Simulation summary

With r2SCAN, we obtain for LaYIrGa (Amm2) a DOS near EF (about ±0.2 eV) of 0.744 states/eV per atom and a mean Fermi speed of 3.475 10⁵ m/s.